Calculated properties

r2SCAN+rVV10 gives polar orthorhombic (Pca21) ZrO2 ((101) film at +2% biaxial strain) an effective number of nearest neighbors of Zr of 6.7, a mean bond distance of Zr to its bonded neighbours of 2.156 Å, an effective number of nearest neighbors of O of 3.4 and a mean bond distance of O to its bonded neighbours of 2.156 Å.
r2SCAN+rVV10 predicts that tetragonal (P42/nmc) ZrO2 with S on 3.12% of the anion sites (no applied stress or strain, modeled with a Zr32O62S2 cell) (remark: the tetragonal cell is distorted, and is tetragonal only on average) has an effective number of nearest neighbors of Zr of 6.2, a mean bond distance of Zr to its bonded neighbours of 2.145 Å, an effective number of nearest neighbors of O of 3.2, a mean bond distance of O to its bonded neighbours of 2.143 Å, an effective number of nearest neighbors of S of 3.9 and a mean bond distance of S to its bonded neighbours of 2.548 Å.
r2SCAN+rVV10 predicts that Ruddlesden-Popper Sr2TiO4 with 2 Zr for Ti in 4 formula units (lowest arrangement found, stress-free, space group P21/c) (remark: not checked against measurements) has an effective number of neighbours coordinating zirconium of 6, a greatest distance of any Zr atom from its ideal site of 0.00 Å, an average Ti–ligand bond length of 1.959 Å, a smallest nearest-neighbor distance around Ti of 1.939 Å, an effective number of neighbours coordinating titanium of 6 and a greatest distance of any Ti atom from its ideal site of 0.00 Å.
r2SCAN+rVV10 gives TiO2 in the rutile structure with Zr occupying 1 of the Ti sites in 8 formula units (C2/m structure at its equilibrium lattice parameters) (remark: not checked against measurements) an effective number of neighbours coordinating zirconium of 6, a greatest distance of any Zr atom from its ideal site of 0.00 Å and a greatest distance of any O atom from its ideal site of 0.13 Å.
r2SCAN+rVV10 predicts that tetragonal (P42/nmc) ZrO2 with uncompensated vacancies on 1.56% of the O sites (stress-free, Zr32O63 cell) has an effective number of nearest neighbors of Zr of 6.6, a mean bond distance of Zr to its bonded neighbours of 2.156 Å, an effective number of nearest neighbors of O of 3.3 and a mean bond distance of O to its bonded neighbours of 2.155 Å.
r2SCAN+rVV10 gives perovskite-type CaTiO3 in which zirconium replaces 7 of the titanium atoms in 8 formula units (single SQS, zero stress, space group P-1) (remark: not checked against measurements) an effective number of neighbours coordinating zirconium of 6, a greatest distance of any Zr atom from its ideal site of 0.00 Å, an average Ti–ligand bond length of 1.992 Å, a smallest nearest-neighbor distance around Ti of 1.987 Å, an effective number of neighbours coordinating titanium of 6 and a greatest distance of any Ti atom from its ideal site of 0.00 Å.
r2SCAN+rVV10 gives a (001) superlattice of rutile TiO2 and ZrO2 (2 and 2 cation planes in turn, stress-free, space group I-4) (remark: not checked against measurements) an effective number of neighbours coordinating zirconium of 6, a greatest distance of any Zr atom from its ideal site of 0.07 Å and a greatest distance of any O atom from its ideal site of 0.12 Å.
r2SCAN+rVV10 gives P42/nmc HfO2 with 75 cation% Zr layered plane by plane into adjacent cation planes normal to the polar phase's b-axis (no applied stress or strain, modeled with a Zr24Hf8O64 cell) an effective number of nearest neighbors of Zr of 6.7, a mean bond distance of Zr to its bonded neighbours of 2.157 Å, an effective number of nearest neighbors of Hf of 6.5, a mean bond distance of Hf to its bonded neighbours of 2.137 Å, an effective number of nearest neighbors of O of 3.3 and a mean bond distance of O to its bonded neighbours of 2.152 Å.
r2SCAN+rVV10 predicts that Ruddlesden-Popper Ba3Zr2O7 (stress-free, space group I4/mmm) (remark: not checked against measurements; functionals give different space groups) has an effective number of neighbours coordinating zirconium of 6, a greatest distance of any Zr atom from its ideal site of 0.04 Å and a greatest distance of any O atom from its ideal site of 0.05 Å.
r2SCAN+rVV10 gives 25 cat.% Zr-doped tetragonal HfO2 (P42/nmc), dopants filling adjacent cation planes in turn normal to the polar-phase c axis (no applied stress or strain, modeled with a Hf24Zr8O64 cell) an effective number of nearest neighbors of Zr of 6.8, a mean bond distance of Zr to its bonded neighbours of 2.158 Å, an effective number of nearest neighbors of Hf of 6.6, a mean bond distance of Hf to its bonded neighbours of 2.138 Å, an effective number of nearest neighbors of O of 3.3 and a mean bond distance of O to its bonded neighbours of 2.143 Å.
r2SCAN+rVV10 gives polar orthorhombic (Pca21) ZrO2 with S on 6.25% of the anion sites (no applied stress or strain, modeled with a Zr32O60S4 cell) an effective number of nearest neighbors of Zr of 6.5, a mean bond distance of Zr to its bonded neighbours of 2.160 Å, an effective number of nearest neighbors of O of 3.4, a mean bond distance of O to its bonded neighbours of 2.153 Å, an effective number of nearest neighbors of S of 3.7 and a mean bond distance of S to its bonded neighbours of 2.555 Å.
r2SCAN+rVV10 gives perovskite-type SrTiO3 in which zirconium replaces 1 of the titanium atoms in 4 formula units ((001) epi layer, fully strained to SrMoO3, sp. gr. P1) (remark: not checked against measurements; for one orientation of the dopants) an effective number of neighbours coordinating zirconium of 6, a greatest distance of any Zr atom from its ideal site of 0.04 Å, an average Ti–ligand bond length of 1.949 Å, a smallest nearest-neighbor distance around Ti of 1.857 Å, an effective number of neighbours coordinating titanium of 5.6 and a greatest distance of any Ti atom from its ideal site of 0.15 Å.